DFT results

A surface O atom (bonded to H and Si, and to Hf of the adsorbate; level with the adsorbate-free surface's top heavy atom) beside the adsorbed product of the step O-HfCl3* + iPrOH → O-HfCl2(OiPr)* + HCl (earlier: HfCl4 binds at O-H and loses Cl as HCl) on α-cristobalite SiO2(101) with 4.9 single silanols per nm² (coverage 0.61 per nm²) was studied in HSE06 ΔSCF on r2SCAN+rVV10 geometries (remark: its lab check passed, but had no case like this; the product may have lower forms), where its core-level O 1s binding energy (from the vacuum level of the adsorbate-free surface, calibrated to one measured line) equals 539.26 eV and its core-level O 1s binding-energy shift (relative to the substrate's own line) equals 1.30 eV.
Within PBEsol ΔSCF on r2SCAN+rVV10 geometries, a surface O atom (bonded to 3 Hf, and to Zn of the adsorbate; 0.6 Å below the adsorbate-free surface's top heavy atom) beside intact adsorbed ZnEt2 on pristine (-111) facet of m-HfO2 (0.76 nm⁻² coverage) (remark: its lab check passed, but had no case like this) is found to have a core-level O 1s binding energy (from the vacuum level of the adsorbate-free surface, calibrated to one measured line) of 535.32 eV and a core-level O 1s binding-energy shift (relative to the substrate's own line) of -0.33 eV.